Calculated properties

formula; case; functional; remark; ¹⁷O quadrupolar coupling constant C_Q [MHz]
amorphous InGaZnO4; "O atom (bonded to 2 In and 1 Ga; 2.60 Å from the defect) at an O vacancy holding two H (charge 0; as two H on metals; the missing O was bonded to 2 In and 1 Ga; nearest metals In at 2.0 Å, Ga at 2.0 Å, In at 2.9 Å, Ga at 3.6 Å and Ga at 3.9 Å)"; LAK on r2SCAN geometries; "such values missed their lab check; a learned potential made the glass; includes a lasting rearrangement of the glass"; 4.55